DFT results

When ZrNbO4 [C2/m] is calculated with a search for hops corrected in HSE06 (with a learned potential, which alone relaxed some or all structures) (remark: here with no correction for the supercell's size), the V_O hopping barrier E_mig for the easiest percolating pathway at the HSE06 level is 1.35 eV.
We ran HSE06 (on a learned potential's structures, which DFT didn't relax again where its forces were small, with any size correction from that potential's own relaxations, and in HSE06's lattice) on La₂NiO₄ [P4₂/ncm, tetragonal] (remark: here with no correction for the supercell's size) and found that its V_O hopping barrier E_mig for the easiest percolating pathway at the HSE06 level is 0.78 eV.
We ran a search for hops corrected in HSE06 (with a learned potential, which alone relaxed some or all structures) on Ca₄MnO₆ [R-3c, rhombohedral] (ion: O, by: vacancy, directions: 1) (remark: here with no correction for the supercell's size) and found that its V_O hopping barrier E_mig for the easiest percolating pathway at the HSE06 level is 0.79 eV.
When inverse spinel nickel ferrite [Imma, orthorhombic] is calculated with HSE06 (on a learned potential's structures, which DFT didn't relax again where its forces were small, with any size correction from that potential's own relaxations, and in HSE06's lattice) (remark: here with no correction for the supercell's size), the V_O hopping barrier E_mig for the easiest percolating pathway at the HSE06 level is 0.98 eV.
When bixbyite dysprosia is calculated with a search for hops corrected in HSE06 (with a learned potential, which alone relaxed some or all structures) (remark: here with no correction for the supercell's size), the V_O hopping barrier E_mig for the easiest percolating pathway at the HSE06 level is 1.00 eV.
When NiMnSc2O6 [P21/c] is calculated with a search for hops corrected in HSE06 (with a learned potential, which alone relaxed some or all structures) (remark: here with no correction for the supercell's size), the V_O hopping barrier E_mig for the easiest percolating pathway at the HSE06 level is 0.85 eV.
We ran a search for hops corrected in HSE06 (with a learned potential, which alone relaxed some or all structures) on delafossite cuprous ferrite (remark: here with no correction for the supercell's size) and found that its V_O hopping barrier E_mig for the easiest percolating pathway at the HSE06 level is 0.60 eV.
When rutile hafnia is calculated with HSE06 (on a learned potential's structures, which DFT didn't relax again where its forces were small, with any size correction from that potential's own relaxations, and in HSE06's lattice), the V_O hopping barrier E_mig for the easiest percolating pathway at the HSE06 level is 1.11 eV.
We ran a search for hops corrected in HSE06 (with a learned potential, which alone relaxed some or all structures) on BaLu₂O₄ [Pnma, orthorhombic] (remark: here with no correction for the supercell's size) and found that its V_O hopping barrier E_mig for the easiest percolating pathway at the HSE06 level is 0.56 eV.
We ran a search for hops corrected in HSE06 (with a learned potential, which alone relaxed some or all structures) on TiSnO₄ [P-42₁m, tetragonal] (ion: O, by: vacancy, directions: 1) (remark: here with no correction for the supercell's size) and found that its V_O hopping barrier E_mig for the easiest percolating pathway at the HSE06 level is 1.16 eV.
We ran HSE06 (on a learned potential's structures, which DFT didn't relax again where its forces were small, with any size correction from that potential's own relaxations, and in HSE06's lattice) on cubic STO [Pm-3m, cubic] (ion: O, by: vacancy, directions: 1) and found that its V_O hopping barrier E_mig for the easiest percolating pathway at the HSE06 level is 0.44 eV.
When SrCu2O2 [I41/amd] is calculated with a search for hops corrected in HSE06 (with a learned potential, which alone relaxed some or all structures) (remark: here with no correction for the supercell's size), the V_O hopping barrier E_mig for the easiest percolating pathway at the HSE06 level is 0.51 eV.
When Ba₃Lu₄O₉ [R3, rhombohedral] is calculated with a search for hops corrected in HSE06 (with a learned potential, which alone relaxed some or all structures) (remark: here with no correction for the supercell's size), the V_O hopping barrier E_mig for the easiest percolating pathway at the HSE06 level is 0.59 eV.
We ran a search for hops corrected in HSE06 (with a learned potential, which alone relaxed some or all structures) on barium metaniobate (BaNb₂O₆) [Pbam, orthorhombic] (ion: O, by: vacancy, directions: 1) (remark: here with no correction for the supercell's size) and found that its V_O hopping barrier E_mig for the easiest percolating pathway at the HSE06 level is 0.51 eV.
When orthorhombic calcium stannate (ion: O, by: vacancy, directions: 1) is calculated with a search for hops corrected in HSE06 (with a learned potential, which alone relaxed some or all structures) (remark: here with no correction for the supercell's size), the V_O hopping barrier E_mig for the easiest percolating pathway at the HSE06 level is 0.68 eV.
When Ba2CeMnO5 [Cmc21] (ion: O, by: vacancy, directions: 1) is calculated with a search for hops corrected in HSE06 (with a learned potential, which alone relaxed some or all structures) (remark: here with no correction for the supercell's size), the V_O hopping barrier E_mig for the easiest percolating pathway at the HSE06 level is 1.03 eV.
When ilmenite-type zinc metatitanate is calculated with HSE06 (on a learned potential's structures, which DFT didn't relax again where its forces were small, with any size correction from that potential's own relaxations, and in HSE06's lattice) (remark: here with no correction for the supercell's size), the V_O hopping barrier E_mig for the easiest percolating pathway at the HSE06 level is 0.73 eV.
When monoclinic lutetia [C2/m, monoclinic] is calculated with a search for hops corrected in HSE06 (with a learned potential, which alone relaxed some or all structures) (remark: here with no correction for the supercell's size), the V_O hopping barrier E_mig for the easiest percolating pathway at the HSE06 level is 0.65 eV.
We ran a search for hops corrected in HSE06 (with a learned potential, which alone relaxed some or all structures) on II-Ni₄Nb₂O₉ (remark: here with no correction for the supercell's size) and found that its V_O hopping barrier E_mig for the easiest percolating pathway at the HSE06 level is 1.90 eV.
We ran HSE06 (on a learned potential's structures, which DFT didn't relax again where its forces were small, with any size correction from that potential's own relaxations, and in HSE06's lattice) on NiSn(BO₃)₂ [R-3, rhombohedral] and found that its V_O hopping barrier E_mig for the easiest percolating pathway at the HSE06 level is 1.21 eV.
We ran HSE06 (on a learned potential's structures, which DFT didn't relax again where its forces were small, with any size correction from that potential's own relaxations, and in HSE06's lattice) on chromium uranate (CrUO₄) [Pbcn, orthorhombic] (remark: here with no correction for the supercell's size) and found that its V_O hopping barrier E_mig for the easiest percolating pathway at the HSE06 level is 1.14 eV.